The (10-13) surface of V3SeCl7 (P63mc, no. 186) was studied in DFT-r2SCAN (remark: may be polar), where its γ_surf equals 0.20 J m⁻². Pd4H3 (R-3m, no. 166) was studied in r2SCAN+rVV10, where its ρ_calc equals 10.73 g/cm3, its energy above the lowest-energy combination of other phases equals 24 meV atom⁻¹, its cohesive energy equals 3.62 eV per atom and its N(EF) equals 0.24 per eV per atom. The (001) surface of SrRu2Sb2 (I4/mmm, no. 139) was studied in DFT-PBEsol, where its γ_surf equals 0.69 J m⁻². Cd4ZnTe5 (R3m, no. 160) was studied in G0W0@r2SCAN, where its computed Eg (G0W0) equals 1.78 eV. Measurements on Cd0.8Zn0.2Te (alloy, F-43m) find an optical gap of 1.57 eV (300 K, transmission cut-on energy, optical transmission). The (110) surface of Fe3GaAl2 (P4/mmm, no. 123) was studied in DFT-r2SCAN, where its ΔE_ads of undissociated N2 at the r²SCAN level equals -0.32 eV. Within DFT-r2SCAN, Sr7Al12ZrO24Se2 (Cm, no. 8) is found to have a K0 of 80 GPa. Within DFT-r2SCAN, In31TiO32 (I4mm, no. 107) is found to have a K0 of 91 GPa. HfGeTe3 (Pnma, no. 62) was studied in DFT-HSE06, where its computed smallest direct gap equals 0.55 eV and its computed Eg (with SOC) equals 0.35 eV.